First-principles data

HSE12 gives BaSrGe2O6 (space group Fm-3m) a volume of 11.3 Å³/atom. TM gives LiAgSO4 (space group I-4) a volume of 13.7 Å³/atom.